Simulation summary

PBE0 predicts that BaBe(CN2)2 in Pnma has an Eg^PBE0 of 5.70 eV.

PBE0 gives Ba2HfO4 in I4/mmm an Eg^PBE0 of 5.58 eV.

PBE0 predicts that ordered W0.125Mo0.875O3 in R3 has an Eg^PBE0 of 4.35 eV.